Simulation summary

N12 run on rhombohedral Zn7S4Se3 in R3, Cl_Se defect, on 1 of 6 sublattice sites finished: substitution energy = 1.49 eV
SOGGA run on CdZn3S2Se2 in Cm, (010) surface, 4.0 Å film finished: E_vac − E_CBM = 3.44 eV
DFT-LDA run on WZ InAs, Si_In defect, on 1 of 18 sublattice sites (remark: doubtful: it includes the strain energy of another functional's geometry) finished: substitution energy = 0.95 eV
SOGGA run on monoclinic AgCd2GaS2Se2 in Cm, Bi_Se defect (next to 3 Cd and 1 Ga), on 1 of 8 sublattice sites (remark: doubtful: the moment doesn't fit the electron count, so bands are partly filled on this k-mesh) finished: total spin magnetic moment of the cell = 0.705 μ_B, largest atomic spin magnetic moment = 0.195 μ_B
PBEsol+DMFT run on rhombohedral MnSe in R-3m, neutral Se_Mn defect (7-fold site), 24-atom supercell (remark: not the ground state) finished: highest long-lived on-site d-electron moment in the paramagnetic (PM) phase = 4.194 μ_B, largest instantaneous d-electron local moment = 4.264 μ_B
DFT-LDA run on roquesite (CuInS2) finished: Voigt–Reuss–Hill shear modulus = 28.52 GPa, isotropic Young's modulus in the Voigt–Reuss–Hill (VRH) scheme = 76.68 GPa, c11 = 104.9 GPa, c12 = 70.21 GPa, c13 = 71.19 GPa, c33 = 104.8 GPa
HSEsol run on Mg2Sc3Pd4, (0001) thin film, thickness t ≈ 9 Å (ordered-cell indices), Y substitution at the outermost Sc sites finished: computed band gap = 0.00 eV
HSE06 hybrid DFT run on orthorhombic Pt5In2 in Cccm finished: near-Fermi-level density of states (DOS, window half-width ≈ 0.4 eV) = 0.346 states/eV per atom